DFT results

Within PBEsol, Ti2Ni3Si4(11-20) in P-3m1 (thickness t = 7.6 Å) is found to have a γ_surf of 1.93 J m-2.